B3LYP-D4/C-PCM with 12 explicit outer waters gives aqueous [Au(NO3)2(H2O)2]⁺ (square planar, singlet, ligand bound by 2 O; ligand, in any protonation state: nitrate) a ⟨r(Au–O_lig)⟩ of 2.016 Å, an average Au–O distance to the coordinated water molecules of 1.997 Å, a number of hydrogen bonds accepted from the solute by outer-shell water molecules of 4 and a number of hydrogen bonds accepted from outer-sphere water molecules of 2.